Calculated properties

| Formula | Case | Method | Remark | ΔG°(25 °C) [kJ/mol] |
|---|---|---|---|---|
| aqueous conversion of [Mn(C2H5NO2)(OH)(H2O)4]²⁺ (octahedral, quintet, ligand bound by 1 carboxyl O, protonated at amine N) to [Mn(C2H4NO2)(H2O)4]²⁺ (octahedral, quintet, ligand bound by 1 amine N and 1 carboxyl O) | balanced by liquid water; ligand, in any protonation state: glycinate | ωB97M-V/SMD//B3LYP-D4 with 12 explicit outer waters and a learned potential's vibrations | not checked against measurements; unsure by about 10 kJ/mol | 12.0 |
| aqueous conversion of [Ca(H2SiO4)(H2O)6] (capped octahedral, singlet, ligand bound by 1 O, protonated at O ×2) to [Ca(H3SiO4)(OH)(H2O)5] (pentagonal bipyramidal, singlet, ligand bound by 1 O, protonated at O ×3) | balanced by liquid water; ligand, in any protonation state: silicate | r2SCAN-D4/SMD//B3LYP-D4 with no outer waters | not checked against measurements | 1.4 |
| aqueous conversion of [Sc(HSO4)(H2O)6]²⁺ (capped octahedral, singlet, ligand bound by 1 sulfuryl O, protonated at sulfuryl O) to [Sc(HSO4)(H2O)5]²⁺ (pentagonal bipyramidal, singlet, ligand bound by 2 sulfuryl O, protonated at sulfuryl O) | balanced by liquid water; ligand, in any protonation state: sulfate | r2SCAN-D4/SMD//B3LYP-D4 with no outer waters | not checked against measurements | 5.8 |
| aqueous conversion of [VO(C4H4O6)(H2O)3] (distorted octahedral, doublet, ligand bound by 1 alcohol O and 1 carboxyl O, protonated at alcohol O and carboxyl O) to [VO(C4H4O6)(H2O)2] (square pyramidal, doublet, ligand bound by 1 alcohol O and 1 carboxyl O, protonated at alcohol O and carboxyl O) | balanced by liquid water; ligand, in any protonation state: L-tartrate | PBE0-D3(BJ)/SMD//B3LYP-D4 with no outer waters | not checked against measurements | -5.6 |
| aqueous conversion of [Fe(C4H4O6)(OH)(H2O)3]⁻ (distorted trigonal bipyramidal, quintet, ligand bound by 1 carboxyl O, protonated at alcohol O ×2) to [Fe(C4H3O6)(H2O)3]⁻ (octahedral, quintet, ligand bound by 1 alcohol O, 1 alcohol OH and 1 carboxyl O, protonated at coordinated alcohol O) | balanced by liquid water; ligand, in any protonation state: L-tartrate | LC-ωPBE-D3(BJ)/SMD//B3LYP-D4 with no outer waters | not checked against measurements | -2.1 |
| aqueous conversion of [Ru(C3H2O4)2(OH)(H2O)]²⁻ (octahedral, doublet, ligand bound by 4 carboxyl O) to [Ru(C3H2O4)2(OH)(H2O)2]²⁻ (octahedral, doublet, ligand bound by 3 carboxyl O) | balanced by liquid water; ligand, in any protonation state: malonate | LC-ωPBE-D3(BJ)/SMD//B3LYP-D4 with no outer waters | not checked against measurements | 30.0 |
| aqueous conversion of [MoO(C2O4)(OH)(H2O)2] (distorted octahedral, doublet, ligand bound by 2 carboxyl O) to [MoO(C2HO4)(OH)2(H2O)2] (octahedral, doublet, ligand bound by 1 carboxyl O, protonated at carboxyl O) | balanced by liquid water; ligand, in any protonation state: oxalate | r2SCAN-D4/SMD//B3LYP-D4 with no outer waters | not checked against measurements | 24.5 |
| aqueous conversion of [Zr(C4H2O4)(OH)2(H2O)2] (distorted octahedral, singlet, ligand bound by 2 carboxyl O) to [Zr(C4H2O4)(OH)2(H2O)3] (capped trigonal prismatic, singlet, ligand bound by 2 carboxyl O) | balanced by liquid water; ligand, in any protonation state: maleate | r2SCAN-D4/SMD//B3LYP-D4 with no outer waters | not checked against measurements | 16.5 |